| Formula | Case | Method | Remark | Threshold Xe ion energy for any lasting displacement damage [eV] | Knock-on threshold Eth (incident electron energy, any stable defect) [keV] |
|---|---|---|---|---|---|
| silicon nitride | lattice Si atom given an initial recoil energy, β-Si3N4 structure, bonded to 4 N, 182-atom cell at 0 K, kicked along [0.23 0.03 -0.26 1], 60° from pointing at a bonded neighbour, on a line that passes 1.2 Å from the N atom 3.4 Å ahead | r²SCAN molecular dynamics | not checked against measurements; from the kinematics of one head-on collision with a free atom | 58.9 | 331 |